{"compound": "AlScTeO6", "space_group": "P-31c", "system": "vacancy on the O sublattice, at the chemical potential limit most favorable to the defect", "method": "r2SCAN with HSE06 band edges", "remark": "further charges may be stable", "defect formation energy E^f for a mid-gap Fermi level [eV]": 2.05}
{"compound": "half-Heusler NiMgSb", "system": "neutral vacancy on the Ni sublattice, nickel-rich environment", "method": "DFT-r2SCAN", "defect formation energy without geometry optimisation [eV]": 0.56, "change in net magnetisation [μB]": 0.0}
{"compound": "cubic GaP", "system": "defect pair of a N-on-P substitution and a S-on-P substitution", "method": "DFT-HSE06", "remark": "the host may rearrange around N_P–S_P(-1)", "pair binding energy for Fermi level at the conduction band minimum (positive if bound) [eV]": 0.71}
{"compound": "NiGa2O4", "space_group": "Imma", "method": "r2SCAN+U", "net spin moment [μB per atom]": 0.0}
{"compound": "PdLaAsO (102)", "space_group": "P4/nmm", "system": "PdO termination above As", "method": "DFT-r2SCAN", "surface energy γ [J/m²]": 0.7}
{"compound": "SnSrO3", "space_group": "Cmcm", "system": "F-on-O substitution, 4c position, (x, y, z) = (0, 0.93, 0.25), growth chemical potentials minimizing the defect's E_form", "method": "r2SCAN with HSE06 band edges", "remark": "further charges may be stable", "formation energy (charge +1, Fermi level at VBM) [eV]": -2.26, "formation energy (charge -1, Fermi level at VBM) [eV]": 6.49}
{"compound": "Fe1.25V3.75SiB2", "space_group": "I4/mcm", "system": "random substitutional alloy", "method": "DFT-r2SCAN", "mean magnitude of ms(Fe) inside atomic spheres [μB]": 2.26, "mean magnitude of ms(V) inside atomic spheres [μB]": 0.06}
{"compound": "AgSbSe2F6 (100)", "space_group": "C2/c", "system": "AgF2 termination above F, from the bulk band edges", "method": "DFT-HSE06", "electron affinity (EA) [eV]": 5.7}
{"compound": "NiCaSi2O6 clinopyroxene (110)", "system": "O termination above Ni", "method": "r2SCAN+U", "offset of occupied surface levels above the VB edge [eV]": 0.20, "unoccupied surface-state position below the conduction band edge [eV]": 0.78, "isotropic part of the surface stress tensor (positive for tension) [N/m]": 1.4}
{"compound": "Ir3Ge7", "space_group": "Im-3m", "system": "dilute As solute", "method": "DFT-r2SCAN", "remark": "it replaces Ge; with a chemical potential of 0.0 eV for the replaced atom", "impurity solution energy relative to its pure element [eV]": 0.45}
{"compound": "Ca2Fe3O8", "space_group": "P-1", "system": "(01-1) surface, ending in O over O and Ca, from the bulk band edges", "method": "r2SCAN+U", "electron affinity (EA) [eV]": 5.0}
{"compound": "CaYRh2Ga", "space_group": "Imm2", "system": "(101) surface, ending in half a plane of Ga over Y and, on the other side, ending in half a plane of Ga over Ca", "method": "DFT-r2SCAN", "surface energy averaged over both terminations [J/m²]": 1.33, "directionally averaged mean tensile surface stress f [N/m]": 2.0}